DFT results

formula  space group  system  method  remark  result
amorphous SiC:H dielectric whose H atomic fraction is 42% (represented by Si40C44H60)  -  one He atom, guest in the most stable position of one cell, its centre 2.31 Å from the nearest atom of the empty glass, nearest guest–host pair He–H at 2.35 Å  PBE0-D3(BJ) on r2SCAN+rVV10 geometries  not checked against measurements; the glass is a bond-switching model  dissolution energy (referenced to the free gas, negative if favorable) -0.01 eV
cobalt aluminide  Pm-3m  bound C–vacancy pair, with the vacancy on the Al site,, C surrounded by 4 Co and 1 Al, including the cost of creating the vacancy, relative to C in diamond and pure elemental Al  PBEsol on rescaled r2SCAN geometries  not checked against measurements; run without spin, though r2SCAN would give the crystal moments  dissolution energy neglecting zero-point vibrations 4.19 eV
glassy HfSiO4  -  one triplet O2 molecule, lowest-energy site in one cell, centered 2.68 Å from the nearest atom of the pristine glass, shortest O–O contact 2.68 Å  rev-vdW-DF2 on r2SCAN+rVV10 geometries  not checked against measurements; a learned potential made the glass; the search can miss sites where the gas takes an electron or reacts  dissolution energy (referenced to the free gas, negative if favorable) -0.03 eV
AuAl2  Fm-3m  interstitial O, most stable site, O next to 2 Al, O taken from H2O with release of H2  RPBE on rescaled r2SCAN geometries  not checked against measurements  dissolution energy neglecting zero-point vibrations 0.97 eV; ZPE-corrected solution energy (ZPE from r2SCAN) 0.76 eV